Formula; System; Functional; Remark; Result
Ca/Si co-substituted wurtzite GaN with cation-site fractions of 8.33% Ca and 8.33% Si; (0001) film under +2% biaxial strain, one quasirandom Ga40Ca4Si4N48 supercell, lowest of the unconstrained polarization-reversal paths found, 48 f.u. reversed; HSE06 on r2SCAN+rVV10 geometries; -; calculated electronic band gap (at the transition state) 2.76 eV
Pca2₁ HfO2 with Al on 6.25% and Mo on 3.12% of the cation sites; σ = 0, single SQS configuration, Hf29Al2MoO64; HSE06 on r2SCAN+rVV10 geometries; not checked against measurements; calculated electronic band gap (counting any defect levels) 3.19 eV